DFT results

Calculations on a neutral missing W atom (site 2 of 4) in rhombohedral TaW4S9Te (space group R3m) (45-atom host supercell, chemical potentials taken from the elemental phases) with rVV10 yield a formation energy E_f of 4.75 eV.